DFT results

## Mo(C6H6)2 adsorbed on amorphous SiO2 with 4.1 Si-CH3 per nm², coverage 0.69 per nm², intact
r2SCAN+rVV10 results
remark: one small patch, and a learned potential made the glass
surface deformation energy: 0.02 eV
E_def(adsorbate): 0.00 eV
interaction energy (E_int) of the distorted fragments, adsorbate and surface: -0.59 eV
dispersion component of the adsorption energy from the nonlocal correlation functional: -0.40 eV